Compound & Symmetry & Theory & c$_{12}$ [GPa] & c$_{44}$ [GPa] & Largest single-site spin moment (m$_{max}$) [Bohr magnetons] & Hill-averaged Poisson ratio & Longitudinal sound velocity v$_l$ (polycrystalline) [km s⁻¹] & Isotropic aggregate V$_S$ [km s⁻¹] \\
\hline
VCo$_2$Pb & Fm$\bar{3}$m & DFT-PBEsol & 162.1 & 77.61 & 1.026 & 0.370 & 4.683 & 2.128 \\